DFT results

We ran PBEsol on PuGe3 [P4/mmm, No. 123] and found that its mean atomic volume is 18.2 Å³ per atom. When WNi7 [P-6m2, No. 187] is calculated with rVV10 (remark: doubtful: the average over energy may be far from the value at the Fermi level itself, and can even change the other way), the average DOS within approximately ±0.2 eV of the Fermi level is 0.951 states/eV per atom. We ran MACE-MPA-0 (machine-learned potential) on Hf4Co [Ibam, No. 72] and found that its mean atomic volume is 19.8 Å³ per atom. When PdO2F5 [P1, No. 1] (pressure: 1.5 GPa) is calculated with LDA, the mean atomic volume is 10.9 Å³ per atom. We ran mTASK on C12H10Cl2HgN2O4 [P-1, No. 2] and found that its computed E_g^dir is 3.603 eV. We ran PET-OMat-S (machine-learned potential) on WV3O8 [Immm] and found that its min. optical phonon freq. at Γ (imag. as negative) is 125.6 1/cm. We ran GAM on WCrSi3C5 [P3m1, No. 156] (lattice parameters set to WTiSi3C5 values) and found that its net spin moment is 0.20 μB per atom. When TiVIr6 [P-6m2, No. 187] is calculated with HSE06, the average DOS within approximately ±0.2 eV of the Fermi level is 0.339 states/eV per atom. When Au3Ga2 [P-3m1, No. 164] is calculated with HSE06, the computed bandgap is 0.00 eV. When TlPbBr3 [R-3c, No. 167] is calculated with LAK (remark: doubtful: it includes the strain energy of another functional's geometry), the relative total energy (Pnma phase taken as zero) is 41.66 meV atom⁻¹. We ran LDA on PtCo3Al4 [Im-3m, No. 229] and found that its average DOS within approximately ±0.2 eV of the Fermi level is 0.602 states/eV per atom, its spin polarization near the Fermi level is 23.83 % and its maximum spin magnetic moment on a single atom is 0.320 μ_B. We ran HSE06 on ZrP12 [Fm-3m, No. 225] and found that its computed bandgap is 0.00 eV. We ran PBEsol on ZnSc2O [R-3m, No. 166] and found that its ΔE_f is -1.64 eV atom⁻¹. When Ta2W3Nb2 [R-3m, No. 166] is calculated with SCAN, the mean atomic volume is 16.6 Å³ per atom. When C32H34N2O2Te2 [P-1] is calculated with HSE06+D3(BJ), the conduction-band effective mass is 2.46 m_e. We ran r²SCAN on Ga2PAs [P4/mmm] (on the lattice of In2PAs) and found that its mean Fermi speed is 6.620 10⁵ m/s. When MnRhAs [P-62m, No. 189] (up-up-down spin configuration) is calculated with LDA, the net spin moment is 0.33 μB per atom. When TiNb2Mo4 [R3m, No. 160] is calculated with PBEsol, the mean atomic volume is 16.4 Å³ per atom. When Cu2HgSnSe2S2 [Fmm2, No. 42] (+1.6% biaxial strain parallel to (001)) is calculated with r²SCAN, the maximum distance from Cu to its first-shell neighbors is 2.442 angstrom and the out-of-plane strain ε_⊥ for the (001) orientation is -2.131 %. We ran HISS on C40 TiSi2 [P6222] (-2% biaxial strain in the (10-10) plane) and found that its computed bandgap is 0.00 eV. When unstrained TiSi2 (ε) is measured, the band gap is 0 eV (metallic, no gap). When Sc3CoPt2 [P4/mmm, No. 123] (pressure: 12 GPa) is calculated with PBEsol, the average DOS within approximately ±0.2 eV of the Fermi level is 0.626 states/eV per atom and the spin polarization near the Fermi level is -6.42 %. We ran PBEsol+D3 on CuZn5O6 [P3m1, No. 156] (remark: doubtful: it includes the strain energy of another functional's geometry) and found that its ΔE_f is -1.27 eV atom⁻¹. When chalcopyrite AgGaS2 [I-42d] is calculated with HSE06 (remark: doubtful: two programs disagree under PBEsol), the computed bandgap is 2.30 eV. When it is measured, the band gap is 2.63 eV (chalcopyrite, direct). We ran HSE06 on In2S3 [R-3c, No. 167] (+1.5% axial strain along [0001] at fixed cross-section) and found that its computed E_g^dir is 1.572 eV, its m_h* (harmonic average over directions) is 0.656 m_e, its energy difference ΔE with respect to the unstrained lattice is 1.755 meV atom⁻¹ and its uniaxial stress (tension positive) is 1.778 GPa. Experimentally, unstrained In2S3 (β, I41/amd) has a smallest direct gap of 2.03 eV (300 K, optical).